First-principles data

[AM05] Ti₃S₃Se₂Te (R3), +3.6% uniaxial strain along [0001]: DOS within ~0.2 eV of E_F = 0.351 states/eV per atom